Calculated properties

| Crystal | System | Functional | Remark | Result |
|---|---|---|---|---|
| gaseous IrH2F2 | name: difluorodihydridoiridium | ωB97X-D3(BJ) | - | Hirshfeld charge on Ir 0.45 e; charge on each hydrogen atom by Hirshfeld partitioning 0.04 e; charge on each fluorine atom by Hirshfeld partitioning -0.27 e; net Hirshfeld spin population at the Ir site 0.77; unpaired spin population on each hydrogen from Hirshfeld analysis -0.01; unpaired spin population on each fluorine from Hirshfeld analysis 0.12 |
| gaseous Ir(C4H6)⁻ | singlet, anion of: (butadiene)iridium | ωB97X-D3(BJ) | - | Hirshfeld charge on Ir -0.35 e; Hirshfeld charge on the butadiene ligand -0.65 e |
| gaseous Ir(dmae) | name: (2-dimethylaminoethoxo)iridium | ωB97X-D3(BJ) | - | Hirshfeld charge on Ir -0.05 e; Hirshfeld charge on the 2-dimethylaminoethoxo ligand 0.05 e |
| gaseous IrMeCl⁻ | singlet, rearranged, anion of: chloro(methyl)iridium | ωB97X-D3(BJ) | a ground state's spin is unsure | Hirshfeld charge on Ir -0.19 e; Hirshfeld charge on Cl -0.47 e |
| gaseous IrCp(CO)(OH2)⁺ | doublet, cation of: aqua(carbonyl)(cyclopentadienyl)iridium | ωB97X-D3(BJ) | - | Hirshfeld charge on Ir 0.21 e; Hirshfeld charge of the cyclopentadienyl ligand 0.38 e; CO ligand charge (Hirshfeld) 0.09 e; Hirshfeld charge on the aqua ligand 0.32 e; net Hirshfeld spin population at the Ir site 0.58; Hirshfeld spin population on the Cp ligand 0.28 |
| gaseous IrF⁺ | quartet, cation of: iridium monofluoride | ωB97X-D3(BJ) | - | Hirshfeld charge on Ir 1.07 e; Hirshfeld charge on F -0.07 e; net Hirshfeld spin population at the Ir site 2.72; net Hirshfeld spin population at the F site 0.28 |
| gaseous IrH2F⁻ | doublet, anion of: fluorodihydridoiridium | ωB97X-D3(BJ) | - | Hirshfeld charge on Ir -0.33 e; charge on each hydrogen atom by Hirshfeld partitioning -0.12 e; Hirshfeld charge on F -0.43 e; net Hirshfeld spin population at the Ir site 0.96; unpaired spin population on each hydrogen from Hirshfeld analysis 0.00; net Hirshfeld spin population at the F site 0.04 |
| gaseous IrCl(NH2) | name: amidochloroiridium | ωB97X-D3(BJ) | a ground state's spin is unsure | Hirshfeld charge on Ir 0.17 e; Hirshfeld charge on Cl -0.21 e; sum of Hirshfeld atomic charges in the amido ligand 0.04 e; net Hirshfeld spin population at the Ir site 1.00; net Hirshfeld spin population at the Cl site 0.03; net spin population on the amido moiety in the Hirshfeld scheme -0.03 |
| gaseous Ir(Me-amd)⁻ | doublet, rearranged, anion of: (N,N'-dimethylacetamidinato)iridium | ωB97X-D3(BJ) | - | Hirshfeld charge on Ir -0.47 e; net Hirshfeld spin population at the Ir site 0.99 |
| gaseous IrClBr⁺ | quintet, cation of: bromochloroiridium | ωB97X-D3(BJ) | a ground state's spin is unsure | Hirshfeld charge on Ir 0.72 e; Hirshfeld charge on Cl 0.08 e; Hirshfeld charge on Br 0.20 e; net Hirshfeld spin population at the Ir site 2.93; net Hirshfeld spin population at the Cl site 0.48; net Hirshfeld spin population at the Br site 0.59 |
| gaseous IrCp(C2H4)(CO)⁺ | doublet, cation of: carbonyl(cyclopentadienyl)(ethylene)iridium | ωB97X-D3(BJ) | - | Hirshfeld charge on Ir 0.27 e; Hirshfeld charge of the cyclopentadienyl ligand 0.42 e; Hirshfeld charge of the ethene ligand 0.18 e; CO ligand charge (Hirshfeld) 0.13 e; net Hirshfeld spin population at the Ir site 0.54; Hirshfeld spin population on the Cp ligand 0.25 |
| gaseous IrF3(NH2)⁺ | triplet, cation of: amidotrifluoroiridium | ωB97X-D3(BJ) | a ground state's spin is unsure | Hirshfeld charge on Ir 0.81 e; min. signed Hirshfeld charge on one F atom -0.10 e; highest Hirshfeld charge on any F atom -0.07 e; sum of Hirshfeld atomic charges in the amido ligand 0.46 e; net Hirshfeld spin population at the Ir site 1.80; unpaired spin population on each fluorine from Hirshfeld analysis 0.27 |
| gaseous IrF(CO)2 | name: dicarbonylfluoroiridium | ωB97X-D3(BJ) | - | Hirshfeld charge on Ir 0.22 e; Hirshfeld charge on F -0.27 e; net Hirshfeld charge of each carbonyl (CO) ligand 0.02 e |
| gaseous IrCp(CO)(PMe3)⁺ | doublet, cation of: carbonyl(cyclopentadienyl)(trimethylphosphine)iridium | ωB97X-D3(BJ) | - | Hirshfeld charge on Ir 0.12 e; Hirshfeld charge of the cyclopentadienyl ligand 0.31 e; CO ligand charge (Hirshfeld) 0.07 e; Hirshfeld charge on the trimethylphosphine ligand 0.50 e; net Hirshfeld spin population at the Ir site 0.58; Hirshfeld spin population on the Cp ligand 0.25 |
| gaseous Ir(Me-amd)(C2H4) | name: (N,N'-dimethylacetamidinato)(ethylene)iridium | ωB97X-D3(BJ) | - | Hirshfeld charge on Ir 0.12 e; Hirshfeld charge on the N,N'-dimethylacetamidinato ligand 0.02 e; Hirshfeld charge of the ethene ligand -0.14 e |
| gaseous Ir(CO)2⁺ | singlet, cation of: dicarbonyliridium | ωB97X-D3(BJ) | a ground state's spin is unsure; the ion may have a lower form | Hirshfeld charge on Ir 0.54 e; net Hirshfeld charge of each carbonyl (CO) ligand 0.23 e |
| gaseous Ir(SiH3)(CO)2⁺ | doublet, cation of: dicarbonyl(silyl)iridium | ωB97X-D3(BJ) | - | Hirshfeld charge on Ir 0.34 e; Hirshfeld partial charge on the silyl ligand 0.21 e; net Hirshfeld charge of each carbonyl (CO) ligand 0.22 e; net Hirshfeld spin population at the Ir site 0.98; Hirshfeld spin population on the SiH₃ ligand 0.00; spin population of each coordinated CO from Hirshfeld analysis 0.01 |
| gaseous Ir(PH3) | name: (phosphine)iridium | ωB97X-D3(BJ) | - | Hirshfeld charge on Ir -0.16 e; phosphine Hirshfeld charge 0.16 e; net Hirshfeld spin population at the Ir site 1.01; Hirshfeld ρ_spin(PH₃) -0.01 |
| gaseous Ir(Me-amd) | name: (N,N'-dimethylacetamidinato)iridium | ωB97X-D3(BJ) | - | Hirshfeld charge on Ir -0.06 e; Hirshfeld charge on the N,N'-dimethylacetamidinato ligand 0.06 e |
| gaseous IrHCl3 | name: trichlorohydridoiridium | ωB97X-D3(BJ) | - | Hirshfeld charge on Ir 0.33 e; Hirshfeld charge on H 0.04 e; min. signed Hirshfeld charge on one Cl atom -0.15 e; highest Hirshfeld charge on any Cl atom -0.07 e; net Hirshfeld spin population at the Ir site 0.61; net Hirshfeld spin population at the H site -0.01 |
| gaseous Ir(NH2)2 | name: diamidoiridium | ωB97X-D3(BJ) | - | Hirshfeld charge on Ir 0.11 e; net Hirshfeld charge per NH₂ group -0.06 e; net Hirshfeld spin population at the Ir site 1.01; Hirshfeld spin population of each amido (NH₂) group 0.00 |
| gaseous Ir(allyl)⁻ | doublet, anion of: (allyl)iridium | ωB97X-D3(BJ) | - | Hirshfeld charge on Ir -0.51 e; sum of Hirshfeld atomic charges over the allyl ligand -0.49 e; net Hirshfeld spin population at the Ir site 0.89; Hirshfeld spin population on the allyl ligand 0.11 |
| gaseous Ir(O)H2⁻ | singlet, anion of: dihydridooxoiridium | ωB97X-D3(BJ) | - | Hirshfeld charge on Ir -0.28 e; Hirshfeld charge on O -0.47 e; charge on each hydrogen atom by Hirshfeld partitioning -0.12 e |
| gaseous IrO2Br2⁺ | singlet, cation of: dibromodioxoiridium | ωB97X-D3(BJ) | - | Hirshfeld charge on Ir 0.76 e; charge on each oxygen atom by Hirshfeld partitioning -0.07 e; charge on each bromine atom by Hirshfeld partitioning 0.19 e |